First-principles data

With r²SCAN, we obtain for Sc2AlB6 [P6/mmm] an electrons per atom (filled shells, Sc 3d) of 1.9, a band centre from the Fermi level (filled shells, Sc 3d) of -3.15 eV, an electrons per atom (filled shells, Al 3p) of 1.4, a band centre from the Fermi level (filled shells, Al 3p) of -6.69 eV, an electrons per atom (filled shells, B 2p) of 2.6 and a band centre from the Fermi level (filled shells, B 2p) of -4.42 eV.

Calculations on MgRuPdSn [F-43m] with r²SCAN yield a theoretical band gap with spin-orbit coupling of 0.00 eV.

With r²SCAN, we obtain for LiGeSbO5 [C2/c] a nearest neighbours (Ge–O) of 1.74 Å, a nearest neighbours (Li–O) of 1.97 Å and a nearest neighbours (Sb–O) of 1.97 Å.

Calculations on VCo2Ir [P4/mmm] with r²SCAN yield a colour CIELAB (L*) of 86, a colour CIELAB (a*) of -1, a colour CIELAB (b*) of 1 and a colour CIELAB (C*) of 1.

Calculations on Au4InBiSb2 [I4/mmm] with r²SCAN yield a shear modulus of 20.8 GPa, a Young's modulus of 57.7 GPa, a Poisson ratio of 0.39, a density of 11.9 g/cm³, a hydrostatic bulk modulus of 84.4 GPa and a universal anisotropy index of 8.3.

Calculations on RbMnPuCl6 [P-31c] with r2SCAN+U yield an electrons per atom (filled shells, Rb 4p) of 6.0, a band centre from the valence band top (filled shells, Rb 4p) of -9.95 eV, an electrons per atom (filled shells, Mn 3d) of 5.2, a band centre from the valence band top (filled shells, Mn 3d) of -3.38 eV, an electrons per atom (filled shells, Pu 6d) of 1.7 and an electrons per atom (filled shells, Pu 5f) of 5.2.

With r2SCAN+rVV10, we obtain for C30H12F6N2O2S4 [P-1] a quadrupole coupling size (N) of 4.25 MHz and a highest NQR line (N) of 3.31 MHz.

Calculations on KBaRhH6 [F-43m] with r²SCAN yield a shear modulus of 17.3 GPa, a Young's modulus of 44.1 GPa, a Poisson ratio of 0.27, a density of 3.69 g/cm³, a hydrostatic bulk modulus of 32.5 GPa and a universal anisotropy index of 0.02.

With r2SCAN+rVV10, we obtain for Na3Eu3GaSb4 [P63mc] a magnetisation of 0.72 T and a spin polarisation at Fermi level of 88 %.

With r²SCAN, we obtain for Ca2Ag3InSn4 [P-4m2] an absorption of a small sphere in water (400 to 700 nm) of 13 μm²/μm³ and an absorption of a small sphere in water (700 to 1350 nm) of 6.2 μm²/μm³.

With r²SCAN, we obtain for TaGa2 [Cmcm] a mean Bader basin volume (Ta) of 16.1 Å³ and a mean Bader basin volume (Ga) of 16.0 Å³.

With r²SCAN, we obtain for Ca2PtRuO6 [C2/m] a cohesive energy with spin-orbit coupling of 5.13 eV/atom.

With r²SCAN, we obtain for Mg2Ni2In [Immm] an absorption of a small sphere in water (400 to 700 nm) of 17 μm²/μm³ and an absorption of a small sphere in water (700 to 1350 nm) of 5.8 μm²/μm³.

Calculations on Na2Pt3Ga [R-3m] with r²SCAN yield a formation energy of -0.57 eV per atom.

Calculations on FeCuZn2 [R-3m] with r²SCAN yield a reflectance (450 nm) of 56 %, a reflectance (550 nm) of 61 %, a reflectance (633 nm) of 64 % and a reflectance (650 nm) of 67 %.

With HSE06, we obtain for Na3Tl3MnCl8 [R-3m] a theoretical band gap of 3.80 eV.

Calculations on Ca2ScTcO6 [P21/c] with r²SCAN yield a mean Bader basin volume (Ca) of 11.5 Å³, a mean Bader basin volume (Sc) of 8.1 Å³, a mean Bader basin volume (Tc) of 9.5 Å³ and a mean Bader basin volume (O) of 13.0 Å³.

With r2SCAN+rVV10, we obtain for SnVS3 [Pnma] a plasma frequency of 1.60 eV, a rms Fermi velocity of 2.22 ×10⁵ m/s, a resistivity times mean free path of 48.3 ×10⁻¹⁶ Ω m², a lowest plasma frequency of 1.28 eV, a highest plasma frequency of 2.09 eV and a resistivity times mean free path along best axis of 30.9 ×10⁻¹⁶ Ω m².

Calculations on MgPdAuGa [Pmmm] with r²SCAN yield a quadrupole coupling size (Pd) of 36.0 MHz, a highest NQR line (Pd) of 10.8 MHz, a field gradient Vzz (Ga) of -3.11 ×10²¹ V/m², a field gradient's asymmetry (Ga) of 0.79, a quadrupole coupling size (Ga) of 12.8 MHz and a highest NQR line (Ga) of 7.06 MHz.

Calculations on C12H18Cl2N2O2 [P-1] with r2SCAN+rVV10 yield a mean Bader basin volume (C) of 10.2 Å³, a mean Bader basin volume (H) of 4.8 Å³, a mean Bader basin volume (O) of 20.0 Å³, a mean Bader basin volume (N) of 10.3 Å³ and a mean Bader basin volume (Cl) of 32.8 Å³.

Calculations on Sr2CuN [Cmcm] with r²SCAN yield a states at the Fermi level of 0.11 per eV per atom.

Calculations on Y5RuRh2 [Pbam] with r²SCAN yield a unscreened plasma energy of free electrons of 2.36 eV, a least unscreened plasma energy over polarisations of 2.27 eV, a lowest plasmon of 10.74 eV, a sunlight absorbed by an opaque piece of 44 %, a daylight through a 10 nm film of 21 % and a width of hyperbolic range of 0.00 eV.

Calculations on ScRu3Ga2 [Cmmm] with r²SCAN yield an elastic constant (C11) of 294 GPa, an elastic constant (C12) of 125 GPa, an elastic constant (C13) of 127 GPa, an elastic constant (C22) of 315 GPa, an elastic constant (C23) of 147 GPa and an elastic constant (C33) of 284 GPa.

With r²SCAN, we obtain for La3Ir2PtZn3 [P-62m] an interband ε2 (0.5 eV) of 84, an interband ε2 (0.75 eV) of 48, an interband ε2 (1 eV) of 41, an interband ε2 (1.25 eV) of 37, an interband ε2 (1.5 eV) of 29 and an interband ε2 (2 eV) of 21.

Calculations on Ta3NbMn8 [P3m1] with r²SCAN yield a magnetic moment of 0.00 μB per atom.

With HSE06, we obtain for Na2Sc2UTe6 [C2/m] a theoretical least direct gap of 1.65 eV.

With r2SCAN+U, we obtain for MnNb(PO4)2 [P21/m] an electron density of states mass of 7.4 m_e, an effective density of conduction states at 300 K of 5e+20 per cm³, a distance to the next conduction band of its spin of 0.00 eV, a distance to the conduction bottom of the other spin of 0.47 eV, a hole mass of 8.8 m_e and a hole density of states mass of 6.8 m_e.

Calculations on Au3Sn2Sb [C2/c] with r²SCAN yield a width of hyperbolic range of 0.00 eV and a mean interband ε2 from 800 to 2500 nm of 41.

Calculations on AgBr3 [R-3m] with r2SCAN+rVV10 shifted to the HSE06 gap yield a refractive index at 589 nm (across c) of 2.04 and a refractive index at 589 nm (along c) of 4.62.

Calculations on Mn2PS6 [P-31m] with r2SCAN+rVV10 yield a mean spins with what they induce (Mn) of 2.5 μB.

With r2SCAN+rVV10, we obtain for CuS6Br2 [P-1] a hole mass (along a) of 1.6 m_e, a hole mass (at 9° from [011]) of 7.2 m_e and a hole mass (at 5° from [01−1]) of 17 m_e.

Calculations on CoFeO(PO4) [Pnma] with HSE06 yield a sizes of the largest moments within atomic spheres (Fe) of 3.94 μB and a sizes of the largest moments within atomic spheres (Co) of 2.62 μB.